Computed values

* ScAgSe₂ in P2₁2₁2₁: hybrid DFT (HSE06) calculated minimum direct band gap 1.697 eV